ZnO (P63mc) with P on 6.25% of the Zn sites (2.6×10²¹ cm⁻³), periodic array of neutral dopants, at the undoped r2SCAN lattice, site symmetry m, no spin-orbit coupling / HSE06 on r2SCAN geometries (remark: this method missed its lab check) / optical effective mass along the c axis (undoped host, rigid bands, same electron concentration): 0.538 m₀ / optical effective mass normal to c of the undoped host at the same electron density in the rigid-band approximation: 0.557 m₀
CaSi (Cmcm), interstitial O next to a vacancy of Ca / PBEsol (remark: not checked against measurements; only metastable, as the same atoms are lower as a pair) / defect formation energy relative to the lowest-energy O site at the Ca-rich limit where a native defect becomes spontaneous: 3.65 eV / defect formation energy relative to the lowest-energy O site at the Si-rich limit where a native defect becomes spontaneous: 0.83 eV / defect formation energy relative to the lowest-energy O site, with chemical potentials halfway between their extremes: 2.11 eV
an O vacancy with added H near the interface of amorphous Al2O3 on monolayer MoS2, 1.5 Å into the amorphous Al2O3 from interface 1 / r2SCAN+rVV10 (remark: one site in one model; the passivant doesn't stay bonded at the defect; includes a wider rearrangement of the stack; an unsure charge correction; its depth differs with its charge; the same calculation in HSE06 missed its lab check) / trap level Et(+3/+1) measured from EV of the MoS₂ monolayer: 1.58 eV
O on N's site beside O on N's site in free-standing monolayer h-BN / HSE06 (remark: depends on the cell's size; not checked against measurements) / formation energy when neutral (from O2 gas and N2 gas): 0.88 eV